Computed values

DFT (r2SCAN) gives a Zn atom (bonded to 4 O; 2.86 Å from the defect) at an O vacancy (charge +2; the missing O was bonded to 1 Ga and 2 Zn; nearest metals Zn at 2.3 Å, Zn at 2.4 Å, Zn at 2.9 Å, Ga at 3.0 Å and Ga at 3.1 Å) in amorphous In-Ga-Zn oxide (In:Ga:Zn = 1:3:6) (remark: not checked against measurements; a learned potential made the glass; includes a lasting rearrangement of the glass; without the cell's charged background, about 0.2 eV higher per unit of positive charge; with the core hole its sign may differ) a ΔEB(Zn 1s, initial state) with respect to the pristine-film Zn average of -0.07 eV and a Zn 1s binding energy shift without final-state effects, relative to the same atom in the absence of the defect of 0.22 eV.

DFT (r2SCAN) predicts that a Zn atom (bonded to 4 O; 3.75 Å from the defect) at an O vacancy holding one H (charge +1; as H on metal; the missing O was bonded to 2 In and 1 Ga; nearest metals In at 1.9 Å, In at 2.1 Å, Ga at 2.8 Å, Zn at 3.3 Å and Ga at 3.4 Å) in amorphous In-Ga-Zn oxide (In:Ga:Zn = 1:3:2) (remark: not checked against measurements; a learned potential made the glass; without the cell's charged background, about 0.2 eV higher per unit of positive charge; with the core hole its sign may differ) has a ΔEB(Zn 1s, initial state) with respect to the pristine-film Zn average of 0.20 eV and a Zn 1s binding energy shift without final-state effects, relative to the same atom in the absence of the defect of 0.18 eV.

DFT (r2SCAN) gives a Zn atom (bonded to 5 O; to 4 O without the defect; 2.62 Å from the defect) at interstitial H (charge -1; as a hydroxyl; nearest metals Zn at 2.2 Å, Zn at 2.5 Å, Zn at 2.6 Å, In at 2.8 Å and In at 2.9 Å) in amorphous indium-zinc oxide (1:2 In:Zn) (remark: not checked against measurements; a learned potential made the glass; it may ionize in a larger cell; metals trap two of the electrons, and in HSE06 such forms are almost never as stable as charge +1; without the cell's charged background, about 0.2 eV higher per unit of positive charge; with the core hole its sign may differ) a ΔEB(Zn 1s, initial state) with respect to the pristine-film Zn average of -0.20 eV and a Zn 1s binding energy shift without final-state effects, relative to the same atom in the absence of the defect of -0.25 eV.

DFT (r2SCAN) gives a Zn atom (bonded to 4 O; 2.14 Å from the defect) at an O vacancy (charge +2; the missing O was bonded to 1 Ga and 2 Zn; nearest metals Ga at 1.8 Å, Zn at 2.1 Å, Zn at 2.5 Å, Zn at 3.2 Å and Zn at 3.6 Å) in amorphous gallium-zinc oxide (1:5 Ga:Zn) (remark: not checked against measurements; a learned potential made the glass; without the cell's charged background, about 0.2 eV higher per unit of positive charge; with the core hole its sign may differ) a ΔEB(Zn 1s, initial state) with respect to the pristine-film Zn average of 0.50 eV and a Zn 1s binding energy shift without final-state effects, relative to the same atom in the absence of the defect of 0.95 eV.

DFT (r2SCAN) gives a Zn atom (bonded to 5 O; 2.77 Å from the defect) at interstitial H (charge -1; as H on metal; nearest metals In at 1.9 Å, In at 2.0 Å, Zn at 2.3 Å, Zn at 2.8 Å and In at 3.2 Å) in In-Ga-Zn oxide (amorphous, 3:1:2 metal atomic ratio) (remark: not checked against measurements; a learned potential made the glass; usually not the lowest form at this charge; without the cell's charged background, about 0.2 eV higher per unit of positive charge; with the core hole its sign may differ) a ΔEB(Zn 1s, initial state) with respect to the pristine-film Zn average of -0.16 eV and a Zn 1s binding energy shift without final-state effects, relative to the same atom in the absence of the defect of -0.01 eV.

DFT (r2SCAN) gives a Zn atom (bonded to 5 O; 2.55 Å from the defect) at interstitial H (charge +1; as a hydroxyl; nearest metals Zn at 2.4 Å, Zn at 2.5 Å, Zn at 2.5 Å, Zn at 2.6 Å and Zn at 2.6 Å) in amorphous indium-zinc oxide (1:5 In:Zn) (remark: not checked against measurements; a learned potential made the glass; includes a lasting rearrangement of the glass; without the cell's charged background, about 0.2 eV higher per unit of positive charge; with the core hole its sign may differ) a ΔEB(Zn 1s, initial state) with respect to the pristine-film Zn average of -0.19 eV and a Zn 1s binding energy shift without final-state effects, relative to the same atom in the absence of the defect of 0.05 eV.

DFT (r2SCAN) gives a Zn atom (bonded to 4 O; 2.09 Å from the defect) at an O vacancy (charge +2; the missing O was bonded to 4 Zn; nearest metals Zn at 2.0 Å, Zn at 2.1 Å, Zn at 2.1 Å, Zn at 2.3 Å and Ga at 3.3 Å) in In-Ga-Zn oxide (amorphous, 5:1:6 metal atomic ratio) (remark: not checked against measurements; a learned potential made the glass; without the cell's charged background, about 0.2 eV higher per unit of positive charge; with the core hole its sign may differ) a ΔEB(Zn 1s, initial state) with respect to the pristine-film Zn average of 0.01 eV and a Zn 1s binding energy shift without final-state effects, relative to the same atom in the absence of the defect of 0.31 eV.

DFT (r2SCAN) gives a Zn atom (bonded to 4 O and 1 H; to 4 O without the defect; 1.79 Å from the defect) at interstitial H (charge -1; as H on metal; nearest metals Zn at 1.6 Å, Zn at 1.8 Å, Ga at 2.8 Å, Zn at 2.9 Å and Zn at 2.9 Å) in amorphous gallium-zinc oxide (1:1 Ga:Zn) (remark: not checked against measurements; a learned potential made the glass; usually not the lowest form at this charge; without the cell's charged background, about 0.2 eV higher per unit of positive charge; with the core hole its sign may differ) a ΔEB(Zn 1s, initial state) with respect to the pristine-film Zn average of 0.03 eV and a Zn 1s binding energy shift without final-state effects, relative to the same atom in the absence of the defect of -0.14 eV.

DFT (r2SCAN) predicts that a Zn atom (neighbours O at 1.88, 2.06 and 2.07 Å; H at 1.61 Å; nearest metal Zn at 2.76 Å; 1.61 Å from the defect) at an O vacancy holding two H (charge 0; as two H on metals; the missing O was bonded to 1 In, 1 Ga and 2 Zn; nearest metals In at 2.1 Å, Zn at 2.1 Å, Zn at 2.1 Å, Ga at 2.5 Å and Zn at 3.4 Å) in In-Ga-Zn oxide (amorphous, 1:1:2 metal atomic ratio) (remark: not checked against measurements; a learned potential made the glass; with the core hole its sign may differ) has a ΔEB(Zn 1s, initial state) with respect to the pristine-film Zn average of 0.67 eV and a Zn 1s binding energy shift without final-state effects, relative to the same atom in the absence of the defect of 0.48 eV.

DFT (r2SCAN) predicts that a Zn atom (bonded to 4 O; 3.58 Å from the defect) at two interstitial H from a split H2 (charge 0; as one H on metal and a hydroxyl; the metals nearest to either H are Zn at 1.7 Å, Zn at 1.7 Å, Zn at 2.3 Å, Ga at 2.4 Å and Ga at 2.6 Å) in reduced-density amorphous InGaZnO₄ (ρ = 5.53 g cm⁻³) (remark: not checked against measurements; a learned potential made the glass; with the core hole its sign may differ) has a ΔEB(Zn 1s, initial state) with respect to the pristine-film Zn average of -0.19 eV and a Zn 1s binding energy shift without final-state effects, relative to the same atom in the absence of the defect of 0.22 eV.

DFT (r2SCAN) predicts that a Zn atom (neighbours O at 1.85, 1.97, 1.99 and 2.07 Å; nearest metal Ga at 2.79 Å) in In-Ga-Zn oxide (amorphous, 1:4:1 metal atomic ratio) (quenched sample no. 7, free of defects) (remark: not checked against measurements; a learned potential made the glass) has a ΔEB(Zn 1s, initial state) with respect to the pristine-film Zn average of 0.22 eV.

DFT (r2SCAN) predicts that a Zn atom (bonded to 4 O; 3.58 Å from the defect) at an O vacancy (charge 0; the missing O was bonded to 2 In and 1 Ga; nearest metals In at 1.5 Å, In at 2.0 Å, Ga at 2.1 Å, Ga at 3.2 Å and Zn at 3.4 Å) in In-Ga-Zn oxide (amorphous, 2:1:2 metal atomic ratio) (remark: not checked against measurements; a learned potential made the glass; with the core hole its sign may differ) has a ΔEB(Zn 1s, initial state) with respect to the pristine-film Zn average of 0.15 eV and a Zn 1s binding energy shift without final-state effects, relative to the same atom in the absence of the defect of -0.14 eV.

DFT (r2SCAN) predicts that a Zn atom (bonded to 5 O; 3.79 Å from the defect) at an O vacancy holding one H (charge +1; as H on metal; the missing O was bonded to 3 In and 1 Zn; nearest metals In at 2.0 Å, Zn at 2.2 Å, In at 2.2 Å, In at 2.7 Å and Zn at 3.3 Å) in amorphous indium-zinc oxide (2:1 In:Zn) (remark: not checked against measurements; a learned potential made the glass; without the cell's charged background, about 0.2 eV higher per unit of positive charge; with the core hole its sign may differ) has a ΔEB(Zn 1s, initial state) with respect to the pristine-film Zn average of -0.23 eV and a Zn 1s binding energy shift without final-state effects, relative to the same atom in the absence of the defect of 0.05 eV.

DFT (r2SCAN) predicts that a Zn atom (bonded to 4 O; 2.90 Å from the defect) at interstitial H (charge -1; as a hydroxyl; nearest metals Ga at 2.3 Å, Zn at 2.4 Å, Ga at 2.5 Å, Ga at 2.5 Å and Zn at 2.7 Å) in amorphous gallium-zinc oxide (2:1 Ga:Zn) (remark: not checked against measurements; a learned potential made the glass; metals trap two of the electrons; includes a lasting rearrangement of the glass; without the cell's charged background, about 0.2 eV higher per unit of positive charge; with the core hole its sign may differ) has a ΔEB(Zn 1s, initial state) with respect to the pristine-film Zn average of 0.21 eV and a Zn 1s binding energy shift without final-state effects, relative to the same atom in the absence of the defect of 0.39 eV.

DFT (r2SCAN) predicts that a Zn atom (bonded to 4 O; 2.47 Å from the defect) at an O vacancy (charge 0; the missing O was bonded to 1 Ga and 3 Zn; nearest metals Ga at 1.4 Å, Zn at 2.0 Å, Zn at 2.4 Å, Zn at 2.5 Å and Ga at 3.4 Å) in amorphous gallium-zinc oxide (1:2 Ga:Zn) (remark: not checked against measurements; a learned potential made the glass; includes a lasting rearrangement of the glass; with the core hole its sign may differ) has a ΔEB(Zn 1s, initial state) with respect to the pristine-film Zn average of -0.01 eV and a Zn 1s binding energy shift without final-state effects, relative to the same atom in the absence of the defect of -0.44 eV.

DFT (r2SCAN) gives a Zn atom (bonded to 4 O; 3.94 Å from the defect) at an O vacancy holding one H (charge -1; as H on metal; the missing O was bonded to 2 In and 2 Zn; nearest metals Zn at 1.7 Å, In at 1.8 Å, Zn at 2.0 Å, In at 2.4 Å and In at 3.5 Å) in In-Ga-Zn oxide (amorphous, 2:1:3 metal atomic ratio) (remark: not checked against measurements; a learned potential made the glass; it may ionize in a larger cell; metals trap two of the electrons, and in HSE06 such forms are almost never as stable as charge +1; without the cell's charged background, about 0.2 eV higher per unit of positive charge; with the core hole its sign may differ) a ΔEB(Zn 1s, initial state) with respect to the pristine-film Zn average of -0.34 eV and a Zn 1s binding energy shift without final-state effects, relative to the same atom in the absence of the defect of -0.03 eV.

DFT (r2SCAN) gives a Zn atom (bonded to 4 O; 3.30 Å from the defect) at an O vacancy (charge +2; the missing O was bonded to 2 Ga and 1 Zn; nearest metals Ga at 1.9 Å, Zn at 2.3 Å, Ga at 2.6 Å, Zn at 3.2 Å and Zn at 3.2 Å) in In-Ga-Zn oxide (amorphous, 1:2:1 metal atomic ratio) (remark: not checked against measurements; a learned potential made the glass; without the cell's charged background, about 0.2 eV higher per unit of positive charge; with the core hole its sign may differ) a ΔEB(Zn 1s, initial state) with respect to the pristine-film Zn average of -0.04 eV and a Zn 1s binding energy shift without final-state effects, relative to the same atom in the absence of the defect of -0.47 eV.

DFT (r2SCAN) predicts that a Zn atom (bonded to 4 O; 3.82 Å from the defect) at interstitial H (charge +1; as a hydroxyl; nearest metals Zn at 2.4 Å, Zn at 2.5 Å, In at 2.6 Å, In at 2.9 Å and Zn at 2.9 Å) in amorphous indium-zinc oxide (1:3 In:Zn) (remark: not checked against measurements; a learned potential made the glass; includes a lasting rearrangement of the glass; without the cell's charged background, about 0.2 eV higher per unit of positive charge; with the core hole its sign may differ) has a ΔEB(Zn 1s, initial state) with respect to the pristine-film Zn average of -0.12 eV and a Zn 1s binding energy shift without final-state effects, relative to the same atom in the absence of the defect of 0.20 eV.

DFT (r2SCAN) predicts that a Zn atom (bonded to 4 O; 2.69 Å from the defect) at an O vacancy (charge +2; the missing O was bonded to 1 In, 1 Ga and 1 Zn; nearest metals In at 2.2 Å, Ga at 2.5 Å, Zn at 2.7 Å, Zn at 2.7 Å and In at 3.5 Å) in In-Ga-Zn oxide (amorphous, 3:2:1 metal atomic ratio) (remark: not checked against measurements; a learned potential made the glass; without the cell's charged background, about 0.2 eV higher per unit of positive charge; with the core hole its sign may differ) has a ΔEB(Zn 1s, initial state) with respect to the pristine-film Zn average of -0.01 eV and a Zn 1s binding energy shift without final-state effects, relative to the same atom in the absence of the defect of 0.14 eV.